[DFT-LDA] (11-20)-oriented Bi2AsS surface (R-3m), slab thickness = 6.0 Å: E_surf = 0.64 J/m2
[rVV10] V2Se (P4/nmm), Te substituting for Se, 1 in 8: energy of substitution = 0.96 eV
[DFT (PBEsol)] AuCu8, slab model of the (101) surface, ≈10-Å-thick layer, film plane {311} in the underlying cubic frame, outermost Cu exchanged for Ag: density of electronic states g(E) within roughly 0.2 eV on either side of the Fermi level = 0.289 states/eV per atom
[DFT (PBEsol)] In2TeS (Pmn2_1): density = 5.908 g cm⁻³, mean distance to the closest neighbouring atom = 2.629 Å, unit-cell parameter a = 4.195 Å, lattice parameter b = 4.683 Å, c = 11.14 Å, avg. distance from S to its 3 NNs = 2.592 Å